Simulation summary

r2SCAN+U predicts that Cu5Co4AlO10 (R-3m) has a density of 6.23 g/cm³ and an energy above competing phases of 2 meV/atom.
DFT-r2SCAN predicts that MnFePt2 (Pmmm) has a density of 14.55 g/cm³, an energy above competing phases of 15 meV/atom, a cohesive energy of 5.34 eV/atom and a states at Fermi level of 0.47 per eV per atom.
DFT-r2SCAN predicts that Ge9O3N10 (P21/m) has a density of 4.13 g/cm³, an energy above competing phases of 28 meV/atom and a cohesive energy of 4.62 eV/atom.
r2SCAN+rVV10 predicts that Ca4CoHf5Ti5SbO28 (P1) has a density of 6.33 g/cm³, an energy above competing phases of 16 meV/atom and a cohesive energy of 6.85 eV/atom.
DFT-r2SCAN predicts that RhCuSi (Pnma) has a density of 8.67 g/cm³, an energy above competing phases of 84 meV/atom, a cohesive energy of 5.15 eV/atom and a states at Fermi level of 0.38 per eV per atom.
r2SCAN+rVV10 gives MgCd2Sb6 (F222) a density of 5.79 g/cm³, an energy above competing phases of 26 meV/atom and a cohesive energy of 2.46 eV/atom.
r2SCAN+rVV10 predicts that Zn2(BF4)As (Cc) has a density of 3.74 g/cm³, an energy above competing phases of 14 meV/atom and a cohesive energy of 4.11 eV/atom.
r2SCAN+rVV10 gives ZnB2Se4 (Pban) a density of 4.20 g/cm³, an energy above competing phases of 158 meV/atom and a cohesive energy of 3.80 eV/atom.
DFT-r2SCAN gives Nb3B4Se (P-6m2) a density of 7.40 g/cm³, an energy above competing phases of 127 meV/atom, a cohesive energy of 6.55 eV/atom and a states at Fermi level of 0.39 per eV per atom.
DFT-r2SCAN gives Tc6RuPt (P-6m2) a density of 12.93 g/cm³, an energy above competing phases of 15 meV/atom, a cohesive energy of 6.36 eV/atom and a states at Fermi level of 0.92 per eV per atom.
DFT-r2SCAN predicts that CuGa2AsS2 (I-4m2) has a density of 4.74 g/cm³, an energy above competing phases of 39 meV/atom and a cohesive energy of 3.65 eV/atom.
DFT-r2SCAN predicts that Nb3Mo2TcAl2 (C2) has a density of 8.08 g/cm³, an energy above competing phases of 11 meV/atom, a cohesive energy of 5.84 eV/atom and a states at Fermi level of 0.73 per eV per atom.